r2SCAN+rVV10 run on ordered PbSnSe0.5Te1.5 (010) surface (C2/m, #12), 4.4 Å slab finished: ionization potential = 4.7 eV
PBEsol run on Zn3Mg3Se4Te2 (P3m1, #156), Sb_{Te} defect (site 1 of 2), 1 of 6 replaced (remark: doubtful: the moment doesn't fit the electron count, so bands are partly filled on this k-mesh) finished: total spin magnetic moment of the cell = 0.527 μ_B, highest spin magnetic moment among all atomic sites = 0.101 μ_B
r2SCAN run on In2Mg (001) surface (C2/c, #15), 13.7 Å slab finished: density of states within about 0.2 eV of the Fermi energy = 0.407 states/eV per atom
r2SCAN run on NiS2, (100) film, thickness: approx. 9 Å finished: density of states within about 0.2 eV of the Fermi energy = 0.734 states/eV per atom
r2SCAN run on La8P3NS3 (R-3m), Se substituting for S, 1 in 6 finished: density of states within about 0.4 eV of the Fermi energy = 0.605 states/eV per atom
PBEsol run on WN2 (Fd-3m), As substituting for N, 1 in 16 finished: theoretical E_gap (HOMO-LUMO) = 0.036 eV
HSE12 run on HBiSe2O6 (Cmc21, #36), sheet, 2 monolayers (remark: doubtful) finished: EA = 2.3 eV
r2SCAN run on tetragonal GaAgS2, W_{Ga} defect, 1 of 10 replaced finished: total spin magnetic moment of the cell = 1 μ_B, highest spin magnetic moment among all atomic sites = 0.538 μ_B